[PBEsol on HSE06 geometries] alpha-Al2O3 [R-3c], pair made of substitutional germanium on the aluminum site and substitutional carbon on the oxygen site, charge +1, spin 1, about C1 symmetry, nucleus: Ge with 1 C at 1.86 Å and 5 O at 1.86 to 2.03 Å, part of the defect, 1.86 Å from the atom with the most spin (remark: the isotropic part lacks core polarization): ⁷³Ge Fermi contact hyperfine interaction = 21.4 MHz, ⁷³Ge anisotropic hf coupling A_aniso (A∥ = A_iso + 2A_aniso) = 0.35 MHz
[a mean-field microkinetic model on rev-vdW-DF2 (worse than guessing on published processes)] thermal ALD of ruthenium on Ru(10-11) from Ru(p-cymene)(1,3-cyclohexadiene) with O2 then H2 as co-reactants, doses: 10 Pa for 2 s then 100 Pa for 10 s then 100 Pa for 10 s, with 5 s purges, chd: 1,3-cyclohexadiene, cymene: p-cymene (remark: this model missed its lab check; the model has no sink for the precursor's carbon, so any that stays limits growth; no sign that the precursor is stable; saturation is unsure, as dense layers rebuild the surface; the precursor may go on decomposing, so the real window may end far lower; the film may be impure; the window has gaps): upper temperature limit of the ALD window (scanned from 50 to 400 °C) = 400 °C
[r2SCAN] Nb dopant at the coincident-lattice interphase boundary between Cu(111) and body-centred cubic Ta(110), 1 solute per 0.78 nm², 14:10 surface unit cell match, twist angle 10.2°, Ta strain 3.1% and -2.7% (remark: not checked against measurements; an idealized interface, with no sites tried inside the Ta; the conductor would break within itself first): free-surface segregation energy of a substitutional solute in copper, segregated to the Cu fracture surface (negative if bound) = -0.21 eV
[r²SCAN+rVV10] amorphous GeSe, reaction Ge-Se + H2O → Ge-OH + H-Se of one molecule with one Ge-Se bond, at one 2.43 Å bond picked for a low transition state, with the attacked Ge bonded to 2 Se and 2 Ge, and the leaving Se to 2 Ge at an angle of 94° to the bond (remark: a learned potential made the glass): zero-point correction ΔE_ZPE for the intact molecule adjacent to the bond before reaction (vs. isolated molecule and pristine glass) = 0.06 eV, ZPE(products) − ZPE(free reactant molecule) − ZPE(empty glass) = -0.01 eV
[ωB97M-V/C-PCM//B3LYP-D4 with no outer waters] reaction [TaO(C2H4NO2)(OH)3]⁻ + C2H5NO2 ⇌ [TaO(C2H4NO2)2(OH)2]⁻ + H2O in aqueous solution, ligand, in any protonation state: glycinate (remark: not checked against measurements, and ωB97M-V/SMD's mean absolute error on binding constants is 9.3 log units): log K value for the reaction at 25 °C = 1.8
[PBEsol ΔSCF on r²SCAN+rVV10 geometries] clean Cu(100) surface, surface Cu atom (bonded to 8 Cu, and to C and In of the adsorbate; 0.2 Å above the adsorbate-free surface's top heavy atom; one of 2 alike) beside reacted InMe3 (split into CH3In (on Cu) and 2 × CH3 (on Cu)), θ = 0.99 nm⁻² (remark: its lab check passed, but had no case like this; other products may be lower): Cu 2p3/2 binding energy (referenced to the Fermi level, calibrated to one measured line) = 932.78 eV, Cu 2p3/2 BE shift from the substrate signal = -0.03 eV
[one-shot HSE06 on r²SCAN+rVV10 orbitals and geometries] a free-standing (110) film of 4 cation layers cut from α-PbO2-type (Pbcn) TiO2, indexed on a 4.5 × 5.5 × 4.9 Å cell, with 2 HF taken up on each face per 35 Å² cell (remark: not checked against measurements; sensitive to the arrangement of H): ionisation energy change ΔIE from the bare film (bulk band-edge reference, two-face average) = 0.60 eV
[HSE06] cubic Y2O3, pair made of substitutional aluminum on the yttrium site and substitutional aluminum on the yttrium site, charge-state-specific ground-state geometry (remark: the supercell may bias an open shell's anisotropy; unreliable, as a carrier is only weakly bound; not checked against measurements): min. slope of formation energy vs. (001) biaxial tensile strain across orientational variants of the defect, q = -1, E_F = VBM = 154 meV/%, max. slope of formation energy vs. (001) biaxial tensile strain across orientational variants of the defect, q = -1, E_F = VBM = 242 meV/%, strain derivative of the defect formation energy for uniaxial stress along [110] (tensile strain positive), charge state -1, E_F at the VBM, minimum over defect orientations = 14 meV/%, max. dE_f/dε over orientations (uniaxial stress ∥ [110], tensile ε > 0, q = -1, E_F = E_VBM) = 147 meV/%
[r²SCAN on r²SCAN+rVV10 geometries] clean Ta(110) surface, Hf atom (bonded to 4 Cl, and to 2 Ta of the surface) of intact adsorbed HfCl4, θ = 0.81 nm⁻² (remark: partly dissociated, with a bond stretched by over 18%): initial-state Bader charge of Hf (no core hole) = 1.33 e, Hf Bader charge (core-hole state, incl. hole charge) = 0.88 e, increase in the adsorbate's Bader electron population with the core hole (an overestimate of the charge transfer) = 1.33
[DD-r²SCAN + one-dimensional multiphonon theory with HSE06 coupling] m-HfO2, pair made of substitutional tantalum on the hafnium site and substitutional barium on the hafnium site, total magnetic moment 1 μB for q = -2 and 2 μB for q = -3 (remark: the spin is unsure; the pair isn't bound at some charges; such values missed their lab check badly, and real capture can be far faster): direct multiphonon electron capture cross-section at 300 K, charge state -2 = 3.9e-19 cm²
[PBEsol (partly with r²SCAN force constants) + T-matrix] 2H-AlN, substitutional antimony on the aluminum site, charge state -2 (remark: not checked against measurements; the defect's scattering is probably a little low; a charged defect's resonance can depend on the cell's size; from a small supercell, whose images affect the defect strongly): lowest resonant phonon-scattering frequency, sharp or broad, from the scattering phase shifts = 2.2 THz
[r²SCAN on HSE06 geometries] wurtzite GaN, pair made of substitutional iron on the gallium site and substitutional cadmium on the gallium site, charge 0, spin 2, about C1 symmetry, nucleus: Fe with 4 N at 1.85 to 1.96 Å, part of the defect and with the most spin: Voronoi spin population of the atom = 3.530 electrons
[LAK on r²SCAN geometries] amorphous In-Ga-Zn-O (In:Ga:Zn = 4:1:1), Zn atom (bonded to 5 O; 3.53 Å from the defect) at interstitial H (charge -1; as a hydroxyl; nearest metals Ga at 2.5 Å, Ga at 2.5 Å, In at 2.6 Å, In at 2.7 Å and In at 2.8 Å) (remark: such values missed their lab check; a learned potential made the glass; the structure isn't a minimum in HSE06; metals trap two of the electrons, and in HSE06 such forms are almost never as stable as charge +1): electric quadrupole interaction constant C_Q(⁶⁷Zn) = 22.5 MHz
[collision-limit rate theory on r²SCAN-D4//ωB97X-D3(BJ)] Sn(NH2)3Cl + NH3 → Sn(NH2)4 + HCl (gas-phase protonolysis) (remark: the same calculation in ωB97M-V missed its lab check on rates; no saddle was found, and the real rate may be far lower): base-10 logarithm of an upper limit to the limiting high-pressure rate constant k_∞ in cm³ molecule⁻¹ s⁻¹ at 100 °C = -23.8, base-10 logarithm of an upper limit to the limiting high-pressure rate constant k_∞ in cm³ molecule⁻¹ s⁻¹ at 200 °C = -20.8, base-10 logarithm of an upper limit to the limiting high-pressure rate constant k_∞ in cm³ molecule⁻¹ s⁻¹ at 300 °C = -18.8, base-10 logarithm of an upper limit to the limiting high-pressure rate constant k_∞ in cm³ molecule⁻¹ s⁻¹ at 400 °C = -17.3
[PBEsol on HSE06 geometries] ordered Hf0.5Zr0.5O2 [Pc], pair made of substitutional silicon on the hafnium site and substitutional nitrogen on the oxygen site, polar orthorhombic phase, Hf and Zr in alternate (001) planes, charge 0, spin 1/2, on the O site with 2 Hf and 1 Zr at a mean 2.11 Å, about C1 symmetry, nucleus: Zr with 6 O at 2.11 to 2.31 Å and 1 N at 2.32 Å, 2.32 Å from the atom with the most spin (remark: this charge is never the stable one; the isotropic part lacks core polarization): ⁹¹Zr anisotropic hyperfine coupling constant b (A∥ = a + 2b) = 0.32 MHz
[binary-encounter-Bethe (BEB) theory on Hartree-Fock orbitals with an ωB97M-V threshold] gaseous Ga(CH2SiMe3)Cl2, name: dichloro(trimethylsilylmethyl)gallium (remark: this method missed its lab check): peak electron-impact TICS = 22.6 Å²
[r2SCAN] N diffusion along the coincidence interface of Ir(111) with N-terminated WC-type TaN(0001), 16:13 coincidence cell, rotation angle 13.9°, TaN strained by 2.7% and 2.7% (remark: this method missed its lab check; an idealized interface): excess energy of N on a substitutional site over the most favorable N configuration there = 0.48 eV
[r2SCAN] tetragonal Nb4N3 [I4/mmm], chromium at an interstitial site (remark: not checked against measurements): dissolution energy of Cr, referenced to bulk Cr = 5.37 eV
[harmonic transition-state theory on optB88-vdW//rev-vdW-DF2] reaction Ta((CH3)3CN)(N(CH3)2)N* → Ta((CH3)3CN)N* + N(CH3)2* on N-terminated ε-TaN(10-11) (remark: the same calculation in rev-vdW-DF2 missed its lab check on barriers): decadic logarithm of the forward rate coefficient in s⁻¹ at 200 °C = 2.9, decadic logarithm of the forward rate coefficient in s⁻¹ at 300 °C = 4.6, decadic logarithm of the forward rate coefficient in s⁻¹ at 400 °C = 5.8, base-10 logarithm of the per-site reverse rate constant in s⁻¹ at 300 °C and unit coverages = 5.4
[PBEsol ΔSCF on HSE06 geometries] SiO2 on Si(001) under 1.5% biaxial compression, Si atom (bonded to 3 Si at 2.37 Å; 2.2 Å from the defect's centre; 3.3 Å into the Si from the interface) at a Si vacancy (charge -2; 2.1 Å into the Si from the interface) in a stack (remark: atoms' shifts narrowly missed their lab check; one small model of the interface; the frozen core made Si's shifts 12% too large in test molecules): XPS binding-energy shift of Si 2p from the same atom's defect-free value = -1.30 eV, initial-state Si 2p binding energy shift relative to the same atom in the defect-free structure = -1.21 eV, final-state term of ΔE_B(Si 2p) relative to the same atom in the defect-free model = -0.09 eV
[r2SCAN] cubic NiSi2 [Fm-3m], substitutional germanium on the silicon site (remark: not checked against measurements): Ge impurity formation energy, referenced to bulk Ge and bulk Si = 0.54 eV
[r2SCAN] P diffusion along the coincidence interface of Ru(0001) with O-terminated α-quartz SiO2(0001), 13:4 coincidence cell, rotation angle 13.9°, SiO2 strained by -0.9% and -0.9% (remark: this method missed its lab check; an idealized interface): excess energy of P on a substitutional site over the most favorable P configuration there = 0.62 eV, energy of the P_Ru–v_Ru pair above the most favourable P configuration there = 0.59 eV, E(P interstitial or interstitialcy) − E(most stable P state there) = 0.00 eV
[RPBE on rescaled r²SCAN geometries] W [Im-3m], O-O pair (interstitial O), 108-site supercell, 2.11 Å apart, sharing 2 host neighbours, each O beside 4 W (remark: not checked against measurements; the interaction reaches far, so further shells and periodic images may matter): E_bind (> 0 attractive, < 0 repulsive) = 0.669 eV
[RPBE on r²SCAN geometries] tetragonal Ta4N5 [I4/m], dissolved Ti, Δμ_i ≤ 0 and vacancy E_f ≥ 0 as the only bounds on the rich limits, no limits from other compounds (remark: not checked against measurements): equilibrium interstitial diffusion activation energy Q in the Ta-rich limit, measured from its lowest-energy site = 5.47 eV, equilibrium interstitial diffusion activation energy Q in the N-rich limit, measured from its lowest-energy site = 7.23 eV
[ωB97X-D3(BJ)] TS of the protolysis BBrF2(g) + HF(g) → BF3(g) + HBr(g), singlet pathway: abs(ν_imag) = 907 cm-1, net charge of the first reactant fragment from Hirshfeld population analysis = -0.10 e
[HSE06+D3(BJ)] Hf_Mo defect near the amorphous HfO2/1L MoS2 interface, distance 3.0 Å from interface 2 into the MoS2 monolayer, site bonded to 6 S atoms (remark: one site in one model): energy separation from the monolayer MoS2 VBM up to the (-1/-2) transition level = 1.16 eV, depth of the (-1/-2) trap level below the conduction band edge of monolayer MoS2 = 0.96 eV, E_t − E_v (-1/-2), a-HfO2 = 2.08 eV, trap depth below the conduction band of amorphous HfO2, -1/-2 transition = 3.48 eV
[rev-vdW-DF2] CH3N(CH3)CHCH adsorbed on Co/Si-terminated CoSi2(110) (remark: this method missed its lab check): formation energy relative to CH4(g), NH3(g) and H2(g) = 3.10 eV
[r²SCAN with semicore states] amorphous In-Ga oxide (In:Ga = 1:1), In atom (bonded to 5 O at 2.11 to 2.22 Å), defect-free, quenched sample 6 (remark: such values missed their lab check, which had only other elements; a learned potential made the glass; the sign means little, as η is near 1): nuclear quadrupole interaction constant C_Q(¹¹⁵In) = -225 MHz
[PBEsol on HSE06 geometries] a-Al2O3 on a-SiO2, interstitial H (charge +1; 3.3 Å into the amorphous SiO2 from the interface; nearest its centre are H at 0.0 Å, O at 1.0 Å and Si at 2.3 Å) in a stack (remark: atoms' shifts narrowly missed their lab check; one small model of the interface): defect-induced Si 2p core-level binding-energy shift without final-state effects, for an individual atom 3.4 Å from the defect centre = 0.86 eV, defect-induced O 1s core-level binding-energy shift without final-state effects, for an individual atom 3.6 Å from the defect centre = 0.75 eV, defect-induced O 1s core-level binding-energy shift without final-state effects, for an individual atom 3.7 Å from the defect centre = 0.61 eV, defect-induced Si 2p core-level binding-energy shift without final-state effects, for an individual atom 3.9 Å from the defect centre = 0.62 eV
[PBEsol on HSE06 geometries] zinc-blende SiGe [F-43m], Ga on Si's site next to interstitial H, an ordered alloy, charge -1, spin 1/2, about Cs symmetry, nucleus: Ga with 4 Ge at 2.40 to 2.41 Å, part of the defect, 4.36 Å from the atom with the most spin (remark: this charge is never the stable one; probably depends on the cell's size; the isotropic part lacks core polarization): A_iso(⁶⁹Ga) = -0.18 MHz, axial hyperfine coupling constant b of ⁶⁹Ga (with A∥ = a + 2b) = -0.63 MHz
[r2SCAN] amorphous In-Ga-Zn oxide (In:Ga:Zn = 3:2:1), O atom (neighbours Ga at 1.97 Å (which has 5 O), In at 2.15 Å (6 O), Zn at 2.16 Å (4 O), Ga at 2.27 Å (5 O); 2.45 Å from the defect) at an O vacancy with one H 3.5 Å away (charge -1; as H on metal; the missing O was bonded to 1 Ga and 3 Zn; the metals nearest to the vacant site are Zn at 1.5 Å, Ga at 1.7 Å, Zn at 2.0 Å, In at 3.3 Å and Ga at 3.5 Å) (remark: such values missed their lab check; a learned potential made the glass; metals trap two of the electrons, and in HSE06 such forms are almost never as stable as charge +1): C_Q(¹⁷O) = 2.53 MHz, asymmetry parameter η of the electric field gradient tensor = 0.68
[LAK on r²SCAN geometries] hydrogen-doped anatase TiO2 (I41/amd), 0.781% O-site substitution, 4.6×10²⁰ cm⁻³, periodic neutral impurities, r2SCAN lattice of the undoped host, spin-orbit coupling neglected (remark: not checked against measurements): Fermi level position with respect to the conduction band edge (E_F − E_c) = 0.196 eV